Simulation summary

MACE-MPA-0 (machine-learned potential) gives AgAlSnO₄ (space group No. 82) a bulk modulus B of 43 GPa.